Computed values

We ran r²SCAN+rVV10 on SrBi4ZnO12 (P21/m) and found that its bulk modulus is 79 GPa.

When Pt3Ga2Si4 (P-3m1) is calculated with r2SCAN meta-GGA, the bulk modulus is 158 GPa.

When tetragonal Ba2Zn (I4/mmm) is calculated with DFT (PBEsol), the bulk modulus is 16 GPa.

We ran r2SCAN meta-GGA on monoclinic Ba2Sr2HfZr3O12 (P21) and found that its bulk modulus is 159 GPa.